| compound | case | functional | remark | result |
|---|---|---|---|---|
| clean β-Si3N4(0001) surface | Cl atom (bonded to Hf, and to Si of the surface; one of 3 alike) of intact adsorbed HfCl4, coverage 0.67 per nm² | r²SCAN+rVV10 | the surface is metastable, as it has a lower form; partly dissociated, with a bond stretched by over 18% | d(Cl–Hf) 2.74 Å; length of the Cl-Si bond to the substrate 2.08 Å; perpendicular height above the outermost heavy atom of the adsorbate-free substrate 1.5 Å |
| hydroxyl-terminated bixbyite Y2O3(111) with 3.1 bridging OH groups per square nanometer | Cl atom (in Cl3Hf; bonded to Hf; accepting an H bond from O) of the adsorbed product of the step O-H* + HfCl4 → O-HfCl3* + HCl, coverage 0.52 per nm² | r²SCAN+rVV10 | the product may have lower forms | d(Cl–Hf) 2.41 Å; r(H···A) as hydrogen-bond acceptor from O–H 2.34 Å; perpendicular height above the outermost heavy atom of the adsorbate-free substrate 2.5 Å |
| hydroxylated monoclinic ZrO2(-111), with 4.5 bridging OH per nm² | Cl atom (in Cl3Hf; bonded to Hf, and to Zr of the surface; accepting an H bond from O) of the adsorbed product of the step O-H* + HfCl4 → O-HfCl3* + HCl, coverage 0.75 per nm² | r²SCAN+rVV10 | the product may have lower forms | d(Cl–Hf) 2.48 Å; length of the Cl-Zr bond to the substrate 2.86 Å; r(H···A) as hydrogen-bond acceptor from O–H 2.23 Å; perpendicular height above the outermost heavy atom of the adsorbate-free substrate 1.5 Å |
| dehydrated amorphous SiO2 with strained, exposed Si sites and 1.4 free OH/nm² | Cl atom (in Cl3Hf; bonded to Hf; one of 3 alike) of the adsorbed product of the step O-H* + HfCl4 → O-HfCl3* + HCl, coverage 0.69 per nm² | r²SCAN+rVV10 | one small patch, and a learned potential made the glass; the surface is metastable, as it has a lower form; the product may have lower forms | d(Cl–Hf) 2.31 Å; perpendicular height above the outermost heavy atom of the adsorbate-free substrate 2.7 Å |
| aminated monoclinic HfO2(001) slab with 3.8 NH2 and 3.8 OH per nm², both in bridge sites | Cl atom (in Cl3Hf; bonded to Hf, and to Hf of the surface; accepting an H bond from N) of the adsorbed product of the step N-H* + HfCl4 → N-HfCl3* + HCl, coverage 0.95 per nm² | r²SCAN+rVV10 | the surface is metastable, as it has a lower form; the product may have lower forms | d(Cl–Hf) 2.51 Å; length of the Cl-Hf bond to the substrate 2.78 Å; r(H···A) as hydrogen-bond acceptor from N–H 2.37 Å; perpendicular height above the outermost heavy atom of the adsorbate-free substrate 1.2 Å |